Formula, Space group, Case, Method, Remark, Surface energy [J/m2], lab value
3C-carborundum (100), -, -, r2SCAN+rVV10, may be polar, 3.79, SiC (phase not stated): mean surface energy = 2.8 J/m² (ceramic)
FeAl₃N₄ (221), "P-43m, #215", -, r²SCAN, may be polar, 2.50, -
HBO₂ (metaboric acid), "P1, #1", (01-1) facet, r²SCAN, -, 0.40, -
Ti₂Co₂SnSe (201), "P-4m2, #115", treated as non-magnetic, r²SCAN, may be polar, 1.93, -
Ca₂Rh₃Sb (01-15), "R-3m, #166", -, r²SCAN, -, 1.28, -
LuPtSn, F-43m, (111) surface, r²SCAN, -, 1.25, -
Y₂ScIrS₆ (11-2), "P2₁/c, #14", -, r²SCAN, -, 0.84, -
YZn₂Ga (111), "Cmcm, #63", -, r²SCAN, -, 1.24, -
CrV₃N₄ (20-21), "P-6m2, #187", treated as non-magnetic, r²SCAN, -, 3.02, -
Bi₄(O₂)F₁₀ (010), "P-1, #2", -, r2SCAN+rVV10, -, 0.49, -
wurtzite magnesium monosulfide (11-20), "P6₃mc, #186", -, r²SCAN, -, 0.65, -
Ag₂ZnSiTe₄ (001), "I-42m, #121", -, r²SCAN, -, 0.28, -
W₅B₂C₄ (10-10), "P6₃/mmc, #194", -, r²SCAN, -, 3.76, -
TlBi (310), "Pm-3m, #221", -, r²SCAN, perhaps lowered by a distortion, 0.12, -
PbSn₂GeTe₄ (01-18), "R3m, #160", -, r2SCAN+rVV10, -, 0.35, -
SmHgW₂O₈ (001), "P-1, #2", "same facet, different termination", r²SCAN, -, 0.61, -
Zr₂Si₃ (001), "Pmmn, #59", -, r²SCAN, -, 1.80, -
CoNiBe2, I4/mmm, "(116) surface, no spin", r²SCAN, -, 3.17, -
Cd₃Te₂S (11-20), "P31m, #157", -, r²SCAN, -, 0.26, -
akimotoite (magnesium metasilicate), -, (10-10) facet, r²SCAN, -, 1.41, -
Ge3SiO8, P-4, (110) surface, r²SCAN, -, 1.21, -
K₂IrTaO₆ (211), "Fm-3m, #225", -, r²SCAN, -, 1.16, -
Li₁₀Au₃Zn₄GaAl₂As₁₀ (150), "C222, #21", -, r²SCAN, -, 0.51, -
InAl₂Sb₃ (13-3), "Cc, #9", -, r2SCAN+rVV10, -, 0.69, -
Cu₃GeS₄ (110), "P-43m, #215", -, r2SCAN+rVV10, -, 0.74, -
Y₂Sc₂Te₂Se₃S₂ (011), "P-1, #2", -, r²SCAN, -, 0.30, -
CoAlSi₆ (3-2-12), "R-3, #148", treated as non-magnetic, r²SCAN, -, 1.30, -
Pt₄ZnSi₃ (111), "Pm, #6", -, r²SCAN, -, 1.61, -
Ba2HgGe, Fm-3m, (331) surface, r²SCAN, -, 0.51, -
Ag₃Au₂Sb (30-31), "P-62m, #189", -, r2SCAN+rVV10, -, 0.80, -
GdMnNi₂Cu₂ (100), "Cmmm, #65", -, r²SCAN, -, 1.72, -
Tl2SnI6, Fm-3m, (111) surface, r²SCAN, -, 0.02, -